Computed values

When a Mn atom occupying a Pd lattice site (Mn(Pd)) in A15 V3Pd (Pm-3n) (1 in 8) is calculated with HISS, the density of states within about 0.4 eV of the Fermi level is 0.651 states/eV per atom.

When a Hg atom occupying a Ga lattice site (HgGa) (next to 3 Pd, 2 Pt and 6 Ti) in Ti2PtPdGa2 (P-6m2) (25% Hg) is calculated with SCAN+rVV10, the density of states within about 0.4 eV of the Fermi level is 0.584 states/eV per atom.

We ran optPBE-vdW on a Ga atom occupying a Mo lattice site (GaMo) in A15 Mo3Ir (1 in 24) and found that its density of states within about 0.4 eV of the Fermi level is 1.059 states/eV per atom.

We ran HSE06+D3(BJ) on Mo2Re2S5Se3 (Pm) and found that its density of states within about 0.4 eV of the Fermi level is 0.294 states/eV per atom.

When a Re atom occupying a Sc lattice site (ReSc) in rock-salt ScS (Fm-3m) (1 in 16) is calculated with DFT-HSE06, the density of states within about 0.4 eV of the Fermi level is 0.373 states/eV per atom.

We ran HISS on a neutral Ga monovacancy (VGa) in BaAu2AgGa (I-4m2) (25-atom cell) and found that its density of states within about 0.4 eV of the Fermi level is 0.364 states/eV per atom.

We ran DFT-HSE06 on a Pb atom occupying a Mn lattice site (PbMn) (4-fold site) in YMn7O12 (Im-3) (1 in 14) (remark: not the ground state) and found that its density of states within about 0.4 eV of the Fermi level is 0.069 states/eV per atom, its spin polarisation near the Fermi level is 100 % and its largest spin moment on one atom is 3.822 μB.

When Sc substituting for Co in D019 MoCo3 (P63/mmc) (1 in 18) is calculated with DFT-r2SCAN, the density of states within about 0.4 eV of the Fermi level is 0.749 states/eV per atom, the spin polarisation near the Fermi level is 7.38 %, the net spin moment of the cell is 8.871 μB and the largest spin moment on one atom is 1.057 μB.

When a Zr atom occupying a Ta lattice site (ZrTa) in TaNb2Al (P4/mmm) (1 in 8) is calculated with r2SCAN+rVV10, the density of states within about 0.4 eV of the Fermi level is 0.667 states/eV per atom.

When a neutral C interstitial in Cr8Ru (I4/mmm) (27-atom cell) is calculated with AM05, the density of states within about 0.4 eV of the Fermi level is 1.043 states/eV per atom.

We ran HISS on L12 TaCo3 (Pm-3m) and found that its density of states within about 0.4 eV of the Fermi level is 0.364 states/eV per atom.

We ran DFT-HSE06 on neutral Ta on the Hf site (TaHf) (3-fold site) in Hf2Ta2C3 (R3m) (28-atom cell) (remark: doubtful: the average over energy may be far from the value at the Fermi level itself, and can even change the other way) and found that its density of states within about 0.4 eV of the Fermi level is 0.307 states/eV per atom.

We ran vdW-DF on a Ti atom occupying a Sc lattice site (TiSc) in CrB-type ScSi (1 in 14) and found that its density of states within about 0.4 eV of the Fermi level is 0.551 states/eV per atom.

When NbMoSi2C4 (P3m1) is calculated with MS-PBEl, the density of states within about 0.4 eV of the Fermi level is 0.444 states/eV per atom.

We ran rev-vdW-DF2 on RhPt8 (I4/mmm) and found that its density of states within about 0.4 eV of the Fermi level is 1.603 states/eV per atom.

We ran DFT-r2SCAN on Ag12CuIn3 (P4/mmm) (remark: doubtful) and found that its density of states within about 0.4 eV of the Fermi level is 0.296 states/eV per atom.